First-principles data

r2SCAN+U gives CaV3O8 in P21/m, No. 11 a density of 3.53 g/cm³ and an energy above competing phases of 21 meV/atom. When Cu2CdSnSe4 (I-42m) is measured, the density is 5.77 g/cm³ (stannite, 298 K). r2SCAN+rVV10 predicts that stannite Cu2CdSnSe4 in I-42m has a density of 5.79 g/cm³, an energy above competing phases of 9 meV/atom, a cohesive energy of 3.42 eV/atom and a states at Fermi level of 0.00 per eV per atom. r2SCAN+rVV10 gives ordered Ga0.5Al0.5Sb in R3m, No. 160 a density of 4.90 g/cm³, an energy above competing phases of 3 meV/atom and a cohesive energy of 3.31 eV/atom. r2SCAN gives TiNb2C2 in R-3m a density of 6.83 g/cm³, an energy above competing phases of -14 meV/atom, a cohesive energy of 7.32 eV/atom and a states at Fermi level of 0.23 per eV per atom. r2SCAN+rVV10 gives Ca3AlAs3 in Pnma a density of 3.63 g/cm³, an energy above competing phases of -28 meV/atom and a cohesive energy of 4.07 eV/atom. PBEsol gives Sr5Ge2Bi in I4/mcm a density of 4.95 g/cm³, an energy above competing phases of -12 meV/atom and a states at Fermi level of 0.35 per eV per atom. r2SCAN predicts that Sn5SbTe4 in I4/mmm has a density of 6.46 g/cm³, an energy above competing phases of 26 meV/atom, a cohesive energy of 2.98 eV/atom and a states at Fermi level of 0.24 per eV per atom. r2SCAN+rVV10 predicts that Ga4TeSe3 in P63mc has a density of 5.15 g/cm³, an energy above competing phases of 25 meV/atom and a cohesive energy of 3.43 eV/atom.